DFT-HSE06 run on U2TlSe6 (Immm), +3.6% biaxial strain in the (001) plane, other dimensions held finished: calculated energy gap = 0.00 eV
AM05+U+SOC run on P1 Te1 U1 (No. 129) finished: calculated energy gap = 0.00 eV
DFT-PBEsol run on ordered In₀.₅Al₀.₅P₀.₅As₀.₅ (No. 25), 1.5 GPa finished: cell parameter a = 4.041 Å, cell parameter along the b axis = 4.067 Å, lattice constant c = 5.728 Å, density = 4.369 g cm⁻³, average distance from each atom to its closest neighbor = 2.434 Å, shortest P–neighbor distance in the first coordination shell = 2.383 Å
PET-MAD-S 1.6 (machine-learned potential) run on NbTe2 (Pa-3) (remark: doubtful: it includes the strain energy of another functional's geometry) finished: enthalpy of formation = -0.19 eV/atom
HSE06+BSE run on C₆H₆In₂F₂O₄ (No. 2), 1 GPa finished: lowest direct exciton binding energy = 1.131 eV, energy of the lowest optically active exciton = 3.247 eV, refractive index at λ = 589 nm from the Bethe–Salpeter equation = 1.954
DFT (LDA) run on L10 VIr finished: elastic Debye temperature θD = 428.6 K
DFT-PBEsol run on Ni3Pt4Cu (P4/mmm), +3% uniaxial strain along [001] finished: near-Fermi-level density of states (DOS, window half-width ≈ 0.2 eV) = 1.387 states/eV per atom, spin polarization near the Fermi level = -45.19 %, largest local spin magnetic moment μ_spin = 0.697 Bohr magnetons, magneto-crystalline anisotropy energy per atom (positive values indicate an easy axis) = 0.192 meV per atom, MAE density (easy axis if positive) = 2.357 MJ/m³, orbital part of the moment on the most strongly magnetic element = 0.016 Bohr magnetons
PET-OMat-S (machine-learned potential) run on MnCo7 (I4/mmm) (remark: without LO-TO splitting) finished: highest phonon wavenumber at q = 0 (without LO–TO splitting) = 274 cm^-1